Calculated properties

URuB₄ [Cmmm, no. 65], (010) surface, film thickness 14.0 Å by HISS (remark: doubtful: it includes the strain energy of another functional's geometry) => specific surface energy 3.06 J m⁻²
MgScNiCu [F4̄3m, no. 216] by DFT (PBEsol) => cell volume per atom 15.0 Å³/atom
PtNi3Si2 [P4mm], Al substituting for Si (next to 5 Ni and 4 Pt), 1 in 8 by r2SCAN+SOC => DOS within ~0.4 eV of EF 0.211 states/eV per atom
Rb₂CaBr₄ [C2/m, no. 12], (110) surface, film thickness 8.2 Å by DFT (r2SCAN) => electron affinity χ 1.70 eV
Cu₃Sn [Pm3̄m, no. 221], (111) surface, film thickness 4.4 Å by SevenNet-l3i5 (machine-learned potential) => specific surface energy 0.70 J m⁻²
AgCu2Al2 [P4/mbm] by r2SCAN+rVV10+SOC => DOS within ~0.2 eV of EF 0.242 states/eV per atom
Sn₃GeSi₁₀ [R3m, no. 160], neutral Sn vacancy (site 1 of 3), 42-site supercell, all Δμ = 0 relative to the elemental phases by r2SCAN+rVV10+SOC (remark: doubtful: it includes the strain energy of another functional's geometry) => formation enthalpy 1.91 eV
Y₄AgSeS₂ [P2/m, no. 10], Br replacing S (site 2 of 2), on 1 of 8 sublattice sites by DFT (r2SCAN) => substitution energy E_sub 2.22 eV
MgScNO [P4/mmm], neutral O vacancy, 32-atom cell, from the pure elements by SevenNet-0 (machine-learned potential) => formation enthalpy 6.40 eV
ZrTeS4 [P2/m] by r2SCAN+D3(BJ) (remark: doubtful) => effective mass of electrons 0.29 m_e
CrPt6Au [P4/mmm] by DFT (PBEsol) => DOS within ~0.4 eV of EF 1.095 states/eV per atom, spin polarization ratio near the Fermi energy 31.37 %, highest spin magnetic moment among all atomic sites 2.172 Bohr magnetons
In6Te3SeS4 [P1] by DFT (LDA) (remark: doubtful: it includes the strain energy of another functional's geometry) => formation energy -0.53 eV/atom
Ca5Ir3O12 [P-62m], In substituting for Ir, 1 in 6 by DFT (r2SCAN) => DOS within ~0.4 eV of EF 0.551 states/eV per atom
CaZnIn5 [P4/mmm], Hg substituting for Zn, 1 in 4 by DFT (r2SCAN) => DOS within ~0.4 eV of EF 0.388 states/eV per atom
MoPt₅ [P6̄2m, no. 189] by DFT (PBEsol) => cell volume per atom 15.0 Å³/atom
ordered In₀.₇₅Ga₀.₂₅Sb [Pmm2, no. 25], neutral Sb self-interstitial, cell size N_atoms = 32 by hybrid DFT (HSE06) => calculated max. energy gap near EF 0.350 eV, calculated HOMO-LUMO energy gap ΔEHL 0.000 eV
Ge₄S₂SeTe [P2₁/m, no. 11], (010) surface, film thickness 9.8 Å by WC => electron affinity χ 4.12 eV
RhCoPt₂ [R3̄m, no. 166], (112̄0) surface, film thickness 9.4 Å by hybrid DFT (HSE06) => highest spin magnetic moment among all atomic sites 2.458 Bohr magnetons
FeRu3Ga4 [P4/mmm] by r2SCAN+rVV10 => magnetic moment per atom 0.32 μB per atom
RaZnPF [P4/nmm, no. 129] by PET-MAD-S 1.6 (machine-learned potential) => bulk modulus K 51 GPa
Ta₄Ir₅ [I4/mmm, no. 139] by DFT (PBEsol) => cell volume per atom 15.6 Å³/atom
WPt₃ [P6₃/mmc, no. 194] by DFT (PBEsol) => formation energy -0.24 eV/atom
Mg₂HgZn₂Se₅ [I4̄m2, no. 119], (100) surface, film thickness 4.1 Å by DFT (PBEsol) => specific surface energy 0.33 J m⁻²
ordered Hf₀.₇₅Zr₀.₂₅N [P6̄m2, no. 187], neutral Zr vacancy, 32-site supercell, all Δμ = 0 relative to the elemental phases by DFT (r2SCAN) => formation enthalpy 3.86 eV
ZrV₂B₂ [I4/mmm, no. 139], Mo replacing vanadium, on 1 of 10 sublattice sites by r2SCAN+SOC => substitution energy E_sub 0.17 eV
Pt₃Pd [P6₃/mmc, no. 194] by MACE-MPA-0 (machine-learned potential) => VRH shear modulus G 36.67 GPa, E_VRH 103.8 GPa, second-order elastic constant C11 267.0 GPa, second-order elastic constant C12 209.0 GPa, second-order elastic constant C13 144.5 GPa, second-order elastic constant C33 322.3 GPa
Nb₆WPd [I4/mmm, no. 139], Ti replacing Nb (next to 12 Nb, 1 Pd and 1 W), on 1 of 24 sublattice sites by DFT (PBEsol) => DOS within ~0.4 eV of EF 0.843 states/eV per atom
Ru₅Rh [R32, no. 155], (101̄0) surface, film thickness 8.1 Å by vdW-DF-C09 (remark: doubtful: it includes the strain energy of another functional's geometry) => specific surface energy 4.04 J m⁻²
AgInSeTe [R3m, no. 160], (112̄0) surface, film thickness 4.4 Å by DFT (LDA) => electron affinity χ 4.20 eV
Ba₂MgRuO₆ [Fm3̄m, no. 225], Os replacing Ru, on 1 of 4 sublattice sites by hybrid DFT (HSE06) (remark: not the ground state) => DOS within ~0.4 eV of EF 0.167 states/eV per atom, spin polarization ratio near the Fermi energy 95.80 %, total spin magnetic moment of the cell 8 Bohr magnetons, highest spin magnetic moment among all atomic sites 1.627 Bohr magnetons
HfZrCSi [P4/mmm, no. 123], (110) surface, film thickness 7.5 Å by DFT (PBEsol) => DOS within ~0.2 eV of EF 0.272 states/eV per atom
BeAg₂SnS₄ [I4̄, no. 82], vanadium replacing Sn, on 1 of 4 sublattice sites by mBJ => total spin magnetic moment of the cell 1 Bohr magnetons, highest spin magnetic moment among all atomic sites 0.983 Bohr magnetons